Computed values

Crystal; Space group; Case; Theory; Remark; Result
4H-SiC(0001), with one H on each top Si atom; -; etch step (*C)3Si• + HCl(g) → (*C)3SiCl + H(g) (the dangling bond taking Cl from HCl), 0.98 nm² cell; transition-state theory on RPBE//r2SCAN+rVV10; "r2SCAN+rVV10 missed its lab check on barriers; on the hexagonally stacked one of this polytype's two terraces; semilocal DFT tends to lower or remove radicals' barriers"; "common logarithm of the rate in s⁻¹ per empty site for crossing the barrier from the gas at 1 Torr and 25 °C -6.5; common logarithm of the rate in s⁻¹ per empty site for crossing the barrier from the gas at 1 Torr and 250 °C -2.3; common logarithm of the rate in s⁻¹ per empty site for crossing the barrier from the gas at 1 Torr and 600 °C 0.1"
lead zirconate; Pbam, #55; ruthenium substitutional on zirconium (Ru_Zr); DFT (r2SCAN); -; Bader charge of the Ru atom in charge state -2 1.19 e
gallium arsenide; -; iron substitutional on gallium (Fe_Ga), total spin moment of 5 μB in the 0 charge state and 4 μB in the -1 charge state; HISS; such values missed their lab check; "Franck–Condon energy EFC in final charge state 0, from the ground-state geometry of initial charge state -1 0.09 eV; S (q = 0, from the q = -1 geometry) 4.0; effective phonon energy at charge 0, 0/-1 configuration coordinate 21 meV; Franck–Condon energy EFC in final charge state -1, from the ground-state geometry of initial charge state 0 0.09 eV; S (q = -1, from the q = 0 geometry) 4.0; effective phonon energy at charge -1, 0/-1 configuration coordinate 22 meV"
Nb4N3; I4/mmm, #139; B trapped at a vacancy of N, ground-state N site, CN of B = 6 Nb, including the cost of creating the vacancy, B delivered from B2H6 with H2 evolved, N to its elemental state; PBEsol on rescaled r2SCAN geometries; "not checked against measurements; a site further from the vacancy may bind it more"; "solution energy E_sol excluding zero-point energy 1.84 eV; energy of solution corrected for zero-point vibrations using r2SCAN frequencies 1.53 eV"
the gas-phase addition MoO2Cl2 + GeH4 → Mo(GeH3O)(OH)Cl2; -; -; ωB97M-V//ωB97X-D3(BJ); not checked against measurements; activation enthalpy at 298 K relative to the separated reactants on the singlet surface 176.4 kJ/mol
α-cristobalite SiO2(101) surface with 4.9 single silanol groups per nm²; -; "band of the Hf-O stretch of OH bonded to Hf (mixed with the bend of OH bonded to Hf; the lower in wavenumber of 2 such; 2 modes per cell) at the reacting site before the step Hf-O-H* + ZrCl4 → Hf-O-ZrCl3* + HCl (earlier: HfCl4 binds at O-H and loses Cl as HCl, then H2O replaces the grafted group's Cl with OH, releasing HCl (three times)), 1.6 nm² surface cell"; rev-vdW-DF2; -; ⟨d⟩ of the stretching bonds 2.028 Å
parallel bilayer GaSe sliding from the AbbA BccB to the AbbA CaaC configuration; -; compressed along the stacking direction at 2 GPa, stacking written bottom first, anions in caps; DFT (LDA); not checked against measurements; "unit-cell parameter frozen at the single-layer value 3.706 Å; change in the electrostatic potential rise from the vacuum below to the vacuum above 98.7 mV; reversible 2D polarisation P⊥ (half the absolute change in perpendicular dipole moment per unit area) 0.437 pC/m; sliding energy barrier 33.87 meV per unit cell; area-normalized sliding barrier 2.847 meV/Å^2; peak interlayer shear stress τ_max 671 MPa"
C; Fd-3m; Tc on C's site, net spin 2 μB at charge +1 and 1 μB at charge 0; HISS; such values missed their lab check; "photoluminescence linewidth at 0 K for recombination of a conduction-band electron with the defect in charge state +1 0.14 eV; photoluminescence linewidth at 0 K for recombination of a valence-band hole with the defect in charge state 0 0.14 eV"